When the bimolecular oxidative-addition reaction between Ru(CO)<sub>3</sub>(g) and HI(g) producing RuHI(CO)<sub>3</sub>(g) is calculated with r2SCAN-D4//ωB97X-D3(BJ) (remark: the same calculation in ωB97M-V missed its lab check on transition metals' reaction enthalpies), the reaction enthalpy ΔH<sub>r</sub> (298 K) is -239.8 kJ mol⁻¹.
We ran ωB97M-V//ωB97X-D3(BJ) on the gas-phase reaction Ru(C2H5)Cp(CO) + Si(OH)3(Si(OH)3) → Ru(Si(OH)3)2(C2H5)Cp(CO) (second reactant: a molecular model of an oxygen vacancy, which is an Si-Si bond; surface modeled: silica) (remark: not checked against measurements) and found that its reaction enthalpy ΔH<sub>r</sub> (298 K) is -168.8 kJ mol⁻¹, its Gibbs free energy of the products relative to the reactants at 100 °C and 1 bar is -84.9 kJ mol⁻¹, its Gibbs free energy of the products relative to the reactants at 200 °C and 1 bar is -62.4 kJ mol⁻¹, its Gibbs free energy of the products relative to the reactants at 300 °C and 1 bar is -40.0 kJ mol⁻¹ and its Gibbs free energy of the products relative to the reactants at 400 °C and 1 bar is -17.7 kJ mol⁻¹.
When the gas-phase reaction Ga(OiPr) → Ga(OH) + propene is calculated with ωB97M(2)//PBE0-D3(BJ) (remark: not checked against measurements), the ΔrH(298 K) is 58.8 kJ mol⁻¹.
We ran r2SCAN-D4//PBE0-D3(BJ) on the gas-phase reaction TiBr3 → TiBr2 + Br (remark: not checked against measurements) and found that its heat of reaction, ΔH, at 298 K is 386.3 kJ mol⁻¹.
When the gas-phase ligand exchange Ti(N(CH3)2)4 + AlH3 → TiH(N(CH3)2)3 + AlH2(N(CH3)2) is calculated with PW6B95-D3(BJ)//ωB97X-D3(BJ) (remark: not checked against measurements), the reaction enthalpy ΔH<sub>r</sub> (298 K) is -5.1 kJ mol⁻¹.
We ran ωB97M(2)//PBE0-D3(BJ) on the gas-phase reaction Co(iPr-dad)2 → Co(CH3CH(CH3)NCHCHNH)(iPr-dad) + CH3CHCH2 (iPr-dad: 1,4-diisopropyl-1,4-diazabutadiene) (remark: not checked against measurements) and found that its heat of reaction, ΔH, at 298 K is 90.6 kJ mol⁻¹.
We ran ωB97M-V//PBE0-D3(BJ) on the gas-phase reaction AlH2(hfac) → AlH2 + hfac (hfac: hexafluoroacetylacetonate) (remark: not checked against measurements) and found that its heat of reaction, ΔH, at 298 K is 579.8 kJ mol⁻¹.
We ran PBE0-D3(BJ) on the gas-phase reaction SiH2(NEt2)2 → SiH2(NHEt)(NEt2) + C2H4 (remark: not checked against measurements) and found that its ΔrH(298 K) is 87.0 kJ mol⁻¹ and its entropy of reaction at 298 K and 1 bar is 167 J/(mol K).
When the gas-phase reaction SiMe3(NC4H8) + H2O → SiMe2(NC4H8)(OH) + CH4 (NC4H8: pyrrolidino) is calculated with PBE0-D3(BJ), the ΔrH(298 K) is -103.8 kJ mol⁻¹ and the entropy of reaction at 298 K and 1 bar is -8 J/(mol K).
We ran rev-vdW-DF2//PBE0-D3(BJ) on the gas-phase reaction Ta(CH3)3Cl2 → Ta(CH3)3Cl + Cl (remark: not checked against measurements) and found that its heat of reaction, ΔH, at 298 K is 434.0 kJ mol⁻¹.
We ran PBE0-D3(BJ)//ωB97X-D3(BJ) on the gas-phase reaction NH3 + cyclo[OSiH2OSiH2] → NH2SiH2OSiH2OH (second reactant: a molecular model of a siloxane ring of two Si; surface modeled: silica) (remark: not checked against measurements) and found that its reaction enthalpy ΔH<sub>r</sub> (298 K) is -85.7 kJ mol⁻¹.
We ran CCSD(T)//ωB97X-D3(BJ) on the gas-phase insertion BBr3 + SiCl2 → BBr2SiBrCl2 and found that its reaction enthalpy ΔH<sub>r</sub> (298 K) is -156.3 kJ mol⁻¹.
We ran r2SCAN-D4//ωB97X-D3(BJ) on the metathesis reaction SiH<sub>2</sub>Cl<sub>2</sub> + AlH<sub>3</sub> → SiH<sub>3</sub>Cl + AlH<sub>2</sub>Cl in the gas phase (remark: not checked against measurements) and found that its reaction enthalpy ΔH<sub>r</sub> (298 K) is -71.3 kJ mol⁻¹.
When the gas-phase reaction Zr(NHiPr)(NMe2)3 → ZrH(NMe2)3 + HN=CMe2 is calculated with r2SCAN-D4//PBE0-D3(BJ) (remark: not checked against measurements), the ΔrH(298 K) is 172.0 kJ mol⁻¹.
When the gas-phase reaction BCl2(NEt2) → BHCl2 + EtN=CHMe is calculated with PBE0-D3(BJ) (remark: not checked against measurements), the ΔrH(298 K) is 220.1 kJ mol⁻¹ and the entropy of reaction at 298 K and 1 bar is 190 J/(mol K).
We ran CCSD(T)//PBE0-D3(BJ) on the gas-phase reaction SiH3Br → SiH2 + HBr and found that its ΔrH(298 K) is 307.4 kJ mol⁻¹.